triclinic RbHg₂VBr₈ (P-1, triclinic)
functional: r2SCAN+rVV10
sizes of spin moments (with spin-orbit coupling, V): 1.79 μB

C15 PuIr₂
functional: DFT-r2SCAN
sizes of spin moments (with spin-orbit coupling, Pu): 4.42 μB

YbFe4Cm3O12 (Pm)
functional: r2SCAN+U
sizes of spin moments (with spin-orbit coupling, Yb): 0.80 μB
sizes of spin moments (with spin-orbit coupling, Fe): 3.92 μB
sizes of spin moments (with spin-orbit coupling, Cm): 6.17 μB
net spin moment (with spin-orbit coupling): 5.93 μB per formula unit

monoclinic CoInTaS₃ (P2₁/m, monoclinic)
functional: DFT-r2SCAN
sizes of spin moments (with spin-orbit coupling, Co): 1.41 μB
sizes of spin moments (with spin-orbit coupling, Ta): 0.15 μB
net spin moment (with spin-orbit coupling): 1.23 μB per formula unit

monoclinic Tl₂FeP₂O₆ (C2/m, monoclinic)
functional: r2SCAN+U
sizes of spin moments (with spin-orbit coupling, Fe): 3.50 μB

rhombohedral ZnCoCm₂O₆ (R-3, rhombohedral)
functional: r2SCAN+U
sizes of spin moments (with spin-orbit coupling, Co): 1.13 μB
sizes of spin moments (with spin-orbit coupling, Cm): 6.19 μB

tetragonal K₂ReF₆ (P4₂/mnm, tetragonal)
functional: DFT-r2SCAN
sizes of spin moments (with spin-orbit coupling, Re): 1.46 μB
net spin moment (with spin-orbit coupling): 2.94 μB per formula unit

tetragonal MnPt₆In (P4/mmm, tetragonal)
functional: DFT-r2SCAN
sizes of spin moments (with spin-orbit coupling, Mn): 4.06 μB
net spin moment (with spin-orbit coupling): 4.53 μB per formula unit

pyrochlore Yb₂Ge₂O₇
functional: DFT-r2SCAN
sizes of spin moments (with spin-orbit coupling, Yb): 0.84 μB
net spin moment (with spin-orbit coupling): 1.84 μB per formula unit

monoclinic Na₃Y₂PaSe₆ (C2/m, monoclinic)
functional: r2SCAN+rVV10
sizes of spin moments (with spin-orbit coupling, Pa): 1.08 μB

Fr2Mn3Cl8 (C2/m)
functional: r2SCAN+U+rVV10
sizes of spin moments (with spin-orbit coupling, Mn): 4.49 μB

RbTlMn2Br6 (C2/c)
functional: r2SCAN+U+rVV10
sizes of spin moments (with spin-orbit coupling, Mn): 4.40 μB

triclinic Bi₂CuF₁₂ (P-1, triclinic)
functional: r2SCAN+U+rVV10
sizes of spin moments (with spin-orbit coupling, Cu): 0.82 μB

orthorhombic Co₄RhPt (Cmcm, orthorhombic)
functional: DFT-r2SCAN
sizes of spin moments (with spin-orbit coupling, Co): 2.15 μB
sizes of spin moments (with spin-orbit coupling, Rh): 0.87 μB
sizes of spin moments (with spin-orbit coupling, Pt): 0.41 μB
net spin moment (with spin-orbit coupling): 9.40 μB per formula unit

BaUMoO6 (C2/c)
functional: r2SCAN+U
sizes of spin moments (with spin-orbit coupling, Mo): 1.01 μB

cubic Ba₂YbSeO₆ (Fm-3m, cubic)
functional: DFT-r2SCAN
sizes of spin moments (with spin-orbit coupling, Yb): 0.66 μB

orthorhombic Ni₂Pt₃Cu₃ (Immm, orthorhombic)
functional: DFT-r2SCAN
sizes of spin moments (with spin-orbit coupling, Ni): 0.82 μB

hexagonal La₃FeWO₆S₃ (P6₃/m, hexagonal)
functional: DFT-r2SCAN
sizes of spin moments (with spin-orbit coupling, Fe): 3.61 μB

tetragonal YbPd₅Ga₂ (I4/mmm, tetragonal)
functional: DFT-r2SCAN
sizes of spin moments (with spin-orbit coupling, Yb): 0.39 μB

SrAm3V4O16 (P-4m2)
functional: DFT-r2SCAN
sizes of spin moments (with spin-orbit coupling, Am): 4.95 μB
net spin moment (with spin-orbit coupling): 5.47 μB per formula unit

CsPbCrCl6 (P312)
functional: r2SCAN+U+rVV10
sizes of spin moments (with spin-orbit coupling, Cr): 2.74 μB

triclinic Li₄FeSbTe₂O₁₂ (P1, triclinic)
functional: r2SCAN+U
sizes of spin moments (with spin-orbit coupling, Fe): 3.98 μB

monoclinic TlCuMnCl₆ (C2, monoclinic)
functional: r2SCAN+U+rVV10
sizes of spin moments (with spin-orbit coupling, Cu): 0.59 μB
sizes of spin moments (with spin-orbit coupling, Mn): 3.80 μB
net spin moment (with spin-orbit coupling): 5.00 μB per formula unit

trigonal RbNaVI₆ (P312, trigonal)
functional: r2SCAN+U+rVV10
sizes of spin moments (with spin-orbit coupling, V): 1.56 μB

rhombohedral PuGeF₆ (R-3m, rhombohedral)
functional: r2SCAN+U
sizes of spin moments (with spin-orbit coupling, Pu): 3.39 μB

CeU2S5 (Pna21)
functional: DFT-r2SCAN
sizes of spin moments (with spin-orbit coupling, Ce): 1.01 μB
net spin moment (with spin-orbit coupling): 5.76 μB per formula unit

orthorhombic KCePuS₄ (Imma, orthorhombic)
functional: r2SCAN+rVV10
sizes of spin moments (with spin-orbit coupling, Ce): 0.66 μB
sizes of spin moments (with spin-orbit coupling, Pu): 4.12 μB
net spin moment (with spin-orbit coupling): 4.84 μB per formula unit

orthorhombic Fe₄Rh₃Ir (Pmmm, orthorhombic)
functional: DFT-r2SCAN
sizes of spin moments (with spin-orbit coupling, Fe): 3.45 μB
sizes of spin moments (with spin-orbit coupling, Rh): 1.15 μB
sizes of spin moments (with spin-orbit coupling, Ir): 0.99 μB
net spin moment (with spin-orbit coupling): 17.84 μB per formula unit

monoclinic Rh₂Pt₅Cu₂ (C2/m, monoclinic)
functional: DFT-r2SCAN
sizes of spin moments (with spin-orbit coupling, Rh): 0.40 μB

monoclinic NaCa₂PuS₄ (P2/m, monoclinic)
functional: DFT-r2SCAN
sizes of spin moments (with spin-orbit coupling, Pu): 4.54 μB
net spin moment (with spin-orbit coupling): 4.84 μB per formula unit

rhombohedral K₄CrNp₃S₈ (R-3m, rhombohedral)
functional: r2SCAN+rVV10
sizes of spin moments (with spin-orbit coupling, Cr): 3.32 μB
sizes of spin moments (with spin-orbit coupling, Np): 3.38 μB
net spin moment (with spin-orbit coupling): 14.61 μB per formula unit

trigonal TlFeIrO₆ (P312, trigonal)
functional: r2SCAN+U
sizes of spin moments (with spin-orbit coupling, Fe): 3.91 μB
sizes of spin moments (with spin-orbit coupling, Ir): 0.90 μB